DFT results

We ran DFT (r2SCAN) on Y5ScAl4 (#123) and found that its absorption of a small sphere in water (400 to 700 nm) is 13 μm²/μm³ and its absorption of a small sphere in water (700 to 1350 nm) is 3.3 μm²/μm³.
We ran DFT (r2SCAN) on BaPdIn (#57) and found that its resistivity times mean free path along worst axis is 94.8 ×10⁻¹⁶ Ω m².
We ran DFT (r2SCAN) on Y2Cu7Zn3 (P2/m) and found that its resistivity times mean free path along worst axis is 12.5 ×10⁻¹⁶ Ω m².
We ran DFT (r2SCAN) on Sr2Ag2TeSeF2 (#99) and found that its formation energy is -2.2 eV/atom.
We ran DFT (r2SCAN) on ZrNbTc2 (#123) and found that its mean Bader charge (Zr) is 1.37 e, its mean Bader charge (Nb) is 0.98 e and its mean Bader charge (Tc) is -1.17 e.
When Au3Ge2Sb2 (#2) is calculated with DFT (r2SCAN), the plasma frequency is 7.33 eV, the rms Fermi velocity is 10.6 ×10⁵ m/s, the resistivity times mean free path is 10.4 ×10⁻¹⁶ Ω m², the lowest plasma frequency is 5.90 eV, the highest plasma frequency is 8.01 eV and the resistivity times mean free path along best axis is 8.68 ×10⁻¹⁶ Ω m².
When CeNd2PmN4 (P2/m) is calculated with hybrid DFT (HSE06) (remark: 4f levels left out), the theoretical band gap is 0.0 eV.
When C15H18N2O4 (#2) is calculated with r2SCAN+rVV10, the electrons per atom (filled shells, C 2p) is 2.7, the band centre from the valence band top (filled shells, C 2p) is -5.81 eV, the electrons per atom (filled shells, H 1s) is 0.7, the band centre from the valence band top (filled shells, H 1s) is -5.87 eV, the electrons per atom (filled shells, O 2p) is 4.1 and the band centre from the valence band top (filled shells, O 2p) is -5.38 eV.
When K2ZnSe2 (#72) is calculated with r2SCAN+rVV10, the mean electron effective mass is 0.26 m_e.
We ran DFT (r2SCAN) on PbMgSi2O6 (C2/c) and found that its formation energy is -2.7 eV/atom.
We ran DFT (r2SCAN) on Sc3CuSn3 (#12) and found that its field gradient Vzz (Cu) is 1.21 ×10²¹ V/m², its field gradient's asymmetry (Cu) is 0.40, its quadrupole coupling size (Cu) is 6.45 MHz and its highest NQR line (Cu) is 3.31 MHz.
We ran r2SCAN+rVV10 on C17H12Mn2O5 (#31) and found that its electron density of states mass is 13 m_e, its effective density of conduction states at 300 K is 1.1e+21 per cm³, its distance to the next conduction band is 0.00 eV, its hole density of states mass is 23 m_e, its effective density of valence states at 300 K is 2.7e+21 per cm³ and its distance to the next valence band is 0.00 eV.
We ran hybrid DFT (HSE06) on HoErAc2O6 (P21/c) (remark: 4f levels left out) and found that its theoretical band gap is 5.8 eV.
When Ca4Zn3F14 (P-62m) is calculated with DFT (r2SCAN), the theoretical band gap is 5.8 eV.
We ran DFT (r2SCAN) on Ca3Cu8Ga3 (#12) and found that its states at the Fermi level per eV per atom of its element (Ca 3d) is 0.42, its states at the Fermi level per eV per atom of its element (Cu 3d) is 0.10, its states at the Fermi level per eV per atom of its element (Ga 4s) is 0.055 and its states at the Fermi level per eV per atom of its element (Ga 4p) is 0.66.
When CaP3 (C2/m) is calculated with DFT (r2SCAN), the formation energy is -0.7 eV/atom.
We ran DFT (r2SCAN) on Sr2In3Ge2 (C2/m) and found that its mean Bader basin volume (Sr) is 20.1 Å³, its mean Bader basin volume (In) is 29.7 Å³ and its mean Bader basin volume (Ge) is 29.7 Å³.
We ran DFT (r2SCAN) on La3Co3Au (#11) and found that its mean Bader basin volume (La) is 27.0 Å³, its mean Bader basin volume (Co) is 16.7 Å³ and its mean Bader basin volume (Au) is 37.1 Å³.
We ran r2SCAN+rVV10 on LaSbOSe2 (P4/nmm) and found that its electrons per atom (filled shells, Sb 5p) is 2.2, its band centre from the Fermi level (filled shells, Sb 5p) is -3.82 eV, its electrons per atom (filled shells, O 2p) is 4.7, its band centre from the Fermi level (filled shells, O 2p) is -3.18 eV, its electrons per atom (filled shells, Se 4p) is 4.5 and its band centre from the Fermi level (filled shells, Se 4p) is -2.65 eV.
When RbNaGa2H8 (#148) is calculated with DFT (r2SCAN), the nearest neighbours (Ga–H) is 1.58 Å, the nearest neighbours (Na–H) is 2.32 Å and the nearest neighbours (Rb–H) is 3.02 Å.
When Sc2Cr3Ge4 (#14) is calculated with DFT (r2SCAN), the mean Bader basin volume (Sc) is 11.4 Å³, the mean Bader basin volume (Cr) is 12.4 Å³ and the mean Bader basin volume (Ge) is 22.0 Å³.
We ran DFT (r2SCAN) on LaCoP (#194) and found that its reflectance (450 nm) is 38 %, its reflectance (550 nm) is 41 %, its reflectance (633 nm) is 48 % and its reflectance (650 nm) is 50 %.
When Mg5Pt4Cu (P4/mmm) is calculated with DFT (r2SCAN), the nearest neighbours (Mg–Pt) is 2.70 Å and the nearest neighbours (Mg–Cu) is 2.71 Å.
When CsK2Hg2Br7 (#139) is calculated with r2SCAN+rVV10, the mean Bader basin volume (Cs) is 39.0 Å³, the mean Bader basin volume (K) is 24.2 Å³, the mean Bader basin volume (Hg) is 20.3 Å³ and the mean Bader basin volume (Br) is 39.5 Å³.